{"formula": "orthorhombic Ba₂HgAs₂", "sg": "Cmc2₁", "xc": "PET-OMat-S (machine-learned potential)", "bulk modulus B0 [GPa]": 33}
{"formula": "orthorhombic HfNiGe₂", "sg": "Pmn2₁", "case": "-3% biaxial strain parallel to (100)", "xc": "r²SCAN", "lattice parameter along the a axis [angstrom]": 3.968, "lattice parameter b [angstrom]": 5.887, "unit-cell parameter c [angstrom]": 5.275, "ρ [g/cm^3]": 10.31, "mean distance to the closest neighbouring atom [angstrom]": 2.467, "shortest Ge–neighbor distance in the first coordination shell [angstrom]": 2.413}
{"formula": "monoclinic AgCdAlTe₃", "sg": "Cm", "xc": "DD-PBE0", "computed bandgap [eV]": 1.02}
{"formula": "orthorhombic CoRhNiAg", "sg": "Cmm2", "xc": "HSE", "DOS within ~0.2 eV of EF [states/eV per atom]": 0.465, "spin polarization near the Fermi level [%]": -41.11, "largest atomic spin magnetic moment [μ_B]": 2.157}
{"formula": "orthorhombic TiAu₃", "sg": "Pmmn", "xc": "EV93", "computed bandgap [eV]": 0.00}
{"formula": "tetragonal Hf₂MoPt", "sg": "P4/mmm", "xc": "HSE", "C13 [GPa]": 111.5, "C33 [GPa]": 304.9, "C44 [GPa]": 49.90, "Voigt-Reuss-Hill Poisson ratio ν_VRH": 0.343, "vL (polycrystal) [km s⁻¹]": 4.223, "transverse sound velocity vt of the polycrystalline aggregate [km s⁻¹]": 2.064}
{"formula": "tetragonal Cu₃Al₃SiSe₈", "sg": "P4̄", "xc": "PET-MAD-S 1.6 (machine-learned potential)", "E_f [eV/atom]": -0.71}
{"formula": "tetragonal Cs₃TaSe₄", "sg": "I4̄2m", "xc": "r²SCAN", "cell volume per atom [A^3/atom]": 51.4}